DFT results

| formula | symmetry | case | functional | remark | VBM depth below vacuum [eV] |
|---|---|---|---|---|---|
| CdCl2-type manganese(II) chloride | - | two-dimensional crystal, N = 2 layers | LDA | not the ground state | 6.32 |
| SnGeS$_{2}$ | - | two-dimensional crystal | LDA | - | 5.09 |
| MgZnO2 | R-3m | (11-20) surface, 4.6 Å film | HSE06 | - | 5.27 |
| trigonal Zn$_{2}$SSe | P3m1, trigonal | (11$\bar{2}$0) surface plane, 5.8 Å thin film | LDA | - | 6.14 |
| rhombohedral Hg$_{2}$STe | R3m, rhombohedral | (11$\bar{2}$0) surface plane, 8.8 Å thin film | PBE | - | 5.13 |
| orthorhombic Zn$_{5}$S$_{2}$Se$_{2}$Te | Imm2, orthorhombic | (100) surface plane, 4.0 Å thin film | optB88-vdW | - | 5.32 |
| rhombohedral Pb$_{5}$Se$_{4}$Te | R$\bar{3}$m, rhombohedral | (11$\bar{2}$0) surface plane, 8.7 Å thin film | PBEsol | - | 4.76 |
| cubic diamond (carbon) | - | (111) surface plane, H-passivated thin film, t = 22.7 Å | PBE0@PBE | - | 4.28 |